Simulation summary

- tetragonal FeIr3 (space group P4/mmm): r²SCAN electronic DOS in a window of about ±0.4 eV centered on the Fermi energy 0.913 states/eV per atom, maximum local spin moment 3.212 Bohr magnetons
- monoclinic Y6ScGaN8 (space group P2/m): r²SCAN a 5.905 Å, cell length b 3.369 Å, cell length c 11.10 Å